DFT results

Sn3SiSSe7 (space group P1, triclinic) | r²SCAN+D3(BJ) (remark: doubtful: it includes the strain energy of another functional's geometry) | energy of formation -0.4 eV per atom
TaSiC2 (space group P6_3mc, hexagonal) | DFT (PBEsol) | density of states within about 0.2 eV of the Fermi level 0.356 states/eV per atom
ScSbSe2Te (space group R3m, rhombohedral) | PBE+D3(BJ) | volume 26 Å³ per atom
MgCuAl2 (space group Cmcm), (001) surface, 14.2 Å film | PW91 | density of states within about 0.2 eV of the Fermi level 0.381 states/eV per atom
Pt2Pd3 (space group C2/m, monoclinic) | WC | calculated band gap 0.0 eV
CrGaS2Br2 (space group Pmm2, orthorhombic), nanosheet, thickness 1 layer | LDA+U | largest spin moment on one atom 2.928 μB
HfZrTiN3 (space group P3m1, trigonal), neutral v_N center (next to 3 Ti and 3 Zr), 24-atom supercell, elemental reference states | DFT (PBEsol) | defect formation energy 3.2 eV
B6P4SbAs (space group C222, orthorhombic) | DFT (LDA) | hole mass (harmonic mean over directions) 0.274 m_e
PbGe2SiO8 (space group C2) | HSE06@PBE | calculated gap between filled and empty levels 3.259 eV
NiCdSb4 (space group P21/c) | TPSS | density of states within about 0.4 eV of the Fermi level 0.550 states/eV per atom
NbW4 (space group R-3m) | MACE-MPA-0 (machine-learned potential) | lowest optical phonon at the zone centre (negative if imaginary) 155.2 cm⁻¹
NiCuAl2 (110) surface (space group P4/mmm, tetragonal), 8.3-Å-thick slab | DFT (PBE) | surface energy 1.3 J/m²
SnHfO3 (space group R-3, rhombohedral) | DFT (LDA) | mean electron mass 0.98 electron masses
IrSbS (space group Pmn21), (100) surface, 3.8 Å film | HSE06@PBE | calculated smallest direct gap 0.853 eV
Cd2ZnSSe2 (100) surface (space group I-4m2, tetragonal), 10.5-Å-thick slab | DFT (LDA) (remark: doubtful: it includes the strain energy of another functional's geometry) | surface energy 0.5 J/m²
Hf3ZrC3N (space group R3m), Cl substituting for C (site 3 of 3), 1 in 12 | DFT (PBEsol) | substitution energy 1.8 eV
hexagonal LaCl3 (0001) surface, 8.8-Å-thick slab | DFT (PBE) | electron affinity 3.4 eV
Co2GeSi (100) surface (space group P2_1, monoclinic), 9.1-Å-thick slab | DFT (PBE) | surface energy 1.4 J/m²
Al5PAs3Sb (space group Imm2, orthorhombic) | DFT (PBEsol) | calculated band gap 1.0 eV
TiAl2 (space group Cmmm), (100) surface, 3.9 Å film | PET-MAD-S 1.6 (machine-learned potential) | surface energy 1.8 J/m²
NiCuAl (11-20) surface (space group P3m1, trigonal), 8.0-Å-thick slab | DFT (PBE) | density of states within about 0.2 eV of the Fermi level 0.620 states/eV per atom
Na5MgAg2O4 (space group C2, monoclinic), dopants far apart | DFT (r2SCAN) (remark: doubtful: it includes the strain energy of another functional's geometry) | interaction energy of the pair (negative for attraction) -0.152 eV
FeNiSi2 (space group P21) | DFT (PBE) (remark: without LO-TO splitting) | top optical phonon 441 cm⁻¹
Na6O2BrCl (space group Fm-3m, cubic), I_Cl center, 1-in-4 replacement | HSE06@PBE | calculated widest gap near the Fermi level 3.657 eV | calculated gap between filled and empty levels 3.657 eV
Re3Ni, (0001)-cut slab, ~9 Å thick, outermost Ni replaced by Co | PW91 | work function 4.9 eV
ScNbSi2 (100) surface (space group Pmn2_1, orthorhombic), 7.4-Å-thick slab | DFT (PBE) | work function 3.8 eV
BiSbSe2Te (space group C2/m, monoclinic) | PBE+D3(BJ) | mean spacing of the layers 9.605 Å
BaSrCeSnO6 (space group Pmmm, orthorhombic) | HSEsol (remark: doubtful: it includes the strain energy of another functional's geometry) | energy of mixing from Ba2CeSnO6 and Sr2CeSnO6 in the P4/mmm structure 0.867 meV/atom
inverse perovskite Sm3InN | DFT (PBE) | net moment 3.4 μB per atom
YRh2 (space group Fd-3m), neutral Rh vacancy, 24-atom cell, Rh-rich | PET-OMat-S (machine-learned potential) | defect formation energy 2.2 eV
MgSn3O4 (space group I4mm, tetragonal), nanosheet, thickness 1 layer | DFT (LDA) | hole mass (harmonic mean over directions) 2.986 m_e
In6P4SbAs (space group C222, orthorhombic) | DFT (r2SCAN) | density 5.055 g/cm³ | mean distance to the nearest neighbour 2.597 Å | lattice constant a 6.049 Å | lattice constant b 18.13 Å | lattice constant c 6.048 Å | mean distance from As to its 4 nearest neighbours 2.635 Å